harmonic transition-state theory on optB88-vdW//rev-vdW-DF2 run on ligand-dissociation step Rh(cyclo[CCHCHCHCH])(C₂H₄)₂* ⟶ Rh(C₂H₄)₂* + cyclo[CCHCHCHCH]* at the Rh(211) surface (remark: the same calculation in rev-vdW-DF2 missed its lab check on barriers; no saddle, and the path may rise further) finished: log10 kf(200 °C) in s⁻¹ = 6.3, log10 kf(300 °C) in s⁻¹ = 7.7, log10 kf(400 °C) in s⁻¹ = 8.6
harmonic transition-state theory on r2SCAN+rVV10//rev-vdW-DF2 run on reaction Ru(dmpd)2* + H* → Ru(dmpd)* + Hdmpd* on Ru(0001) precovered with 5.0 H per nm², 1.59 nm² cell, Hdmpd: 2,4-dimethyl-1,3-pentadiene, dmpd: 2,4-dimethylpentadienyl (remark: the same calculation in rev-vdW-DF2 missed its lab check on clean surfaces' barriers; the search may have missed a lower arrangement of the layer; the barrier may be too low, as DFT didn't follow the whole path; DFT didn't follow the whole path; may be too fast, as any rise to the separated fragments isn't counted) finished: 200 °C forward rate constant per site at unit coverages, log10(k/s⁻¹) = 5.4, 300 °C forward rate constant per site at unit coverages, log10(k/s⁻¹) = 6.8, 400 °C forward rate constant per site at unit coverages, log10(k/s⁻¹) = 7.8